Calculated properties

Calculations on (Zn, Si)-codoped w-AlN with Zn on 8.33% and Si on 8.33% of cation sites ((0001) film, -3% biaxial strain, one Al40Zn4Si4N48 SQS) with HSE06 on r²SCAN+rVV10 geometries (remark: this method missed its lab check) yield a computed band gap (counting any defect levels) of 4.87 eV.

Calculations on Gd–Sc co-doped polar o-phase HfO2 (Pca2_1) with Gd on 3.12% and Sc on 3.12% of cation sites, compensated by vacancies on 1.56% of O sites (stress-free, single Hf30GdScO63 special quasirandom structure, collective polarization reversal through the nonpolar tetragonal intermediate) with HSE06 on r²SCAN+rVV10 geometries (remark: 4f levels left out) yield a computed band gap (at the transition state) of 5.54 eV.

With HSE06 on r²SCAN+rVV10 geometries, we obtain for a parallel bilayer of GaSe-type AlS on H-MoTe2 in AbA BccB stacking (bottom-up stacking notation, uppercase anions, strained into a commensurate 1×1 cell) (remark: not checked against measurements) a computed band gap of 1.20 eV.

With HSE06, we obtain for yttrium and tantalum co-doped tetragonal-phase ZrO2 (P42/nmc), at 6.25% and 6.25% of cation sites, respectively (no applied stress, one SQS realization with cell contents Zr28Y2Ta2O64) (remark: not checked against measurements) a computed band gap (counting any defect levels) of 5.58 eV.

With optB86b-vdW, we obtain for a parallel bilayer of H-MoTe2 in AbA BcB stacking (at -2% biaxial strain, sites lettered from the bottom, anions in capitals) (remark: not checked against measurements) a computed band gap of 0.93 eV.

Calculations on orthorhombic SrSnO3 (Pnma) with DD-PBE0 on r²SCAN+rVV10 geometries yield a computed band gap of 4.14 eV. In experiments on SrSnO3 (Pnma), the band gap is 4.16 eV.

With HSE06 on r²SCAN+rVV10 geometries, we obtain for Be-doped zinc-blende ZnO (33.3% of cations replaced) (no applied stress, one SQS realization with cell contents Zn32Be16O48) (remark: this method missed its lab check) a computed band gap (counting any defect levels) of 3.58 eV.

Calculations on GaN in the flat-layer P6_3/mmc-type hexagonal structure (planarity imposed), 33.3% of cation sites occupied by Sc (epitaxially strained to the (0001) plane of the wurtzite phase at -1% biaxial strain, single Ga32Sc16N48 SQS) with r²SCAN+rVV10 (remark: the same calculation in HSE06 missed its lab check) yield a computed band gap (counting any defect levels) of 2.61 eV.

Calculations on rock-salt MgO with 4 Be for Mg in 16 formula units (one quasi-random cell, (001) film clamped to the lattice of VN, space group P1) with GGA-PBEsol (remark: not checked against measurements) yield a computed band gap of 4.67 eV.

Calculations on perovskite BaZrO3 ((110) film at 0% biaxial strain, space group C2/c) with DD-PBE0 on r²SCAN+rVV10 geometries (remark: not checked against measurements; its symmetry isn't settled) yield a computed band gap of 5.07 eV.

Calculations on a bilayer of WSSe (Se-W-S from the bottom) on MoSSe (S-Mo-Se from the bottom) in AbA CbC stacking (bottom-up stacking notation, uppercase anions, strained into a commensurate 1×1 cell) with HSE06 on r²SCAN+rVV10 geometries (remark: not checked against measurements) yield a computed band gap of 1.79 eV.

With HSE06 on r²SCAN+rVV10 geometries, we obtain for rs-Al0.67Sc0.33N with 16.7 cation% In (no applied stress, one SQS realization with cell contents Al24Sc16In8N48) (remark: this method missed its lab check) a computed band gap (counting any defect levels) of 2.87 eV.

Calculations on Pca2₁ Hf0.5Zr0.5O2 with 3.12% Gd on cation sites and 1.56% F on anion sites (0 GPa, one Zr16Hf15GdO63F quasirandom supercell, spatially uniform +P to −P switching, cross-plane oxygen motion through Pbcm) with HSE06 on r²SCAN+rVV10 geometries (remark: 4f levels left out) yield a computed band gap (at the transition state) of 5.65 eV.

With HSE06 on r²SCAN+rVV10 geometries, we obtain for the 180° domain wall on (21-30) in wurtzite BN (an IDB* with a kink every 2½ cells, whose step moves those kinks, at -2% biaxial strain across the polar axis) (remark: not checked against measurements; small changes of the gap are unreliable) a computed band gap (of a single domain, on the supercell's k-mesh) of 6.40 eV, a computed band gap (with the walls, on the supercell's k-mesh) of 6.45 eV, a VBM energy measured from the VBM of a single domain of -0.01 eV and an E_c − E_c(single domain) of 0.04 eV.

Calculations on wurtzite ZnO containing 16.7 at.% strontium relative to total cations (no applied stress, one SQS realization with cell contents Zn40Sr8O48) with HSE06 (remark: this method missed its lab check) yield a computed band gap (counting any defect levels) of 2.84 eV.

With HSE06 on r²SCAN+rVV10 geometries, we obtain for polar orthorhombic (Pca21) HfO2 with Ca on 3.12% of the cation sites and compensating vacancies on 1.56% of the O sites ((111) film at -1% biaxial strain, one quasi-random Hf31CaO63 cell, uniform polarization reversal with the polar and spacer layers swapping roles) (remark: the band's highest image may be no saddle) a computed band gap (at the transition state) of 5.59 eV.

Calculations on perovskite CaTiO3 ((110) film at +2% biaxial strain, space group Pna21) with HSE06 on r²SCAN+rVV10 geometries (remark: not checked against measurements) yield a computed band gap of 4.16 eV.

Calculations on Ba-doped SrTiO3 perovskite (3 Ba replacing Sr per 4 f.u.) (lowest-energy configuration found, zero stress, space group Pm) with HSE06 on r²SCAN+rVV10 geometries (remark: not checked against measurements; a lower form of the perovskite cell exists) yield a computed band gap of 3.73 eV.

With HSE06 on r²SCAN+rVV10 geometries, we obtain for wurtzite Al0.67Sc0.33N with Ti on 4.17% of the cation sites and C on 4.17% of the anion sites (stress-free, one quasi-random Al30Sc16Ti2C2N46 cell) (remark: this method missed its lab check) a computed band gap (counting any defect levels) of 3.84 eV.

With GGA-PBEsol, we obtain for a (110) superlattice of rutile TiO2 and HfO2 (3 and 1 cation planes in turn, stress-free, space group Pm) (remark: not checked against measurements; the rutile cell can't hold a distortion that may lower it) a computed band gap of 2.14 eV.

Calculations on a bilayer of α-In2Se3-type In2S3 (fourfold side down) on α-In2Se3-type In2S3 (fourfold side up) in AcBbA BaAcB stacking (registry given bottom first, anions in caps) with rev-vdW-DF2 with spin-orbit coupling (remark: not checked against measurements; a layer's own planes slip at some shifts, so it may keep its form only by symmetry) yield a computed band gap of 0.91 eV.

Calculations on wurtzite AlN containing 50 at.% lutetium relative to total cations (no applied stress, one SQS realization with cell contents Al24Lu24N48) with HSE06 on r²SCAN+rVV10 geometries (remark: this method missed its lab check) yield a computed band gap (counting any defect levels) of 3.94 eV.

Calculations on wurtzite AlN with Sr on 4.17% of the cation sites and Si on 4.17% of the cation sites (stress-free, one quasi-random Al44Sr2Si2N48 cell) with r²SCAN (remark: the same calculation in HSE06 missed its lab check) yield a computed band gap (counting any defect levels) of 3.90 eV.

Calculations on cation-deficient wurtzite Zn0.67Mg0.33O with 2.08% of cation sites vacant to compensate Sn on 2.08% of cation sites (fully relaxed, one Zn30Mg16SnO48 SQS, lowest unconstrained polarization switching pathway found for 48 f.u.) with HSE06 on r²SCAN+rVV10 geometries yield a computed band gap (at the transition state) of 3.41 eV.